| Crystal | Symmetry | Case | Method | Change in net magnetic moment per vacancy [μ_B] |
|---|---|---|---|---|
| Ag2GeO3 | P212121 | neutral O vacancy | r2SCAN | 0.00 |
| KAcTe2 | Fd-3m | neutral Te vacancy | r2SCAN+rVV10 | 0.90 |
| HfPtSn | F-43m | neutral Hf vacancy | r2SCAN | 0.00 |
| Zn₆Sc₅N₉ | P3̄m1 | Vac_N× | r2SCAN | 1 |
| BaFeO₃ | R3m | Vac_O× | r2SCAN+U | 0.00 |
| Ba₁₂BiV₇O₃₂ | Cm | Va_O× | r2SCAN | 0.00 |
| LaIrO3 | Pnma | neutral O vacancy | r2SCAN | 0.00 |
| double perovskite Ba₂LuNbO₆ | - | Vac_O× | HSE06 | 0.00 |
| NbSbO₅ | P1̄ | Vac_O× | r2SCAN | 0.00 |
| V₂SiS₄ | Pnma | Va_V× | r2SCAN+rVV10 | 3.39 |
| Na₂Ba₇Si₂S₇ | P31m | Vac_S× | r2SCAN | 0.02 |
| Os₃Ga₂As₅ | I4̄3m | Vac_Ga× | r2SCAN | 0.00 |
| ScHBr₂ | P6₃/mmc | Vac_Sc× | r2SCAN | 1 |
| AgCd₂InS₄ | Cmmm | Vac_Ag× | r2SCAN+rVV10 | 0.00 |
| Ca₂PtTiSi₂O₁₀ | Pc | Vac_O× | r2SCAN | 0.00 |
| Ca₁₄Ti₁₃H₂O₃₉ | Pm | Vac_Ti× | r2SCAN+U | 0.00 |